Simulation summary

Calculations on a Zn atom (bonded to 4 O at 1.91 to 2.04 Å) in amorphous gallium zinc oxide with an atomic Ga:Zn ratio of 1:1 (defect-free, quenched sample 7) with HSE06 on r2SCAN geometries (remark: such values missed their lab check; a learned potential made the glass) yield a ⁶⁷Zn quadrupolar coupling constant C_Q of 21.3 MHz. With r2SCAN meta-GGA, we obtain for a Zn atom (bonded to 4 O; 3.91 Å from the defect) at an O vacancy with one H 2.6 Å away (charge -1; as H on metal; the missing O was bonded to 3 In and 1 Zn; the metals nearest to the vacant site are In at 1.8 Å, Zn at 2.3 Å, In at 2.3 Å, In at 2.6 Å and Zn at 2.8 Å) in amorphous oxide with a metal composition of In:Ga:Zn = 2:1:3 (remark: such values missed their lab check; a learned potential made the glass; it may ionize in a larger cell; metals trap two of the electrons, and in HSE06 such forms are almost never as stable as charge +1) a ⁶⁷Zn quadrupolar coupling constant C_Q of -15.9 MHz and an EFG asymmetry parameter η of 0.59.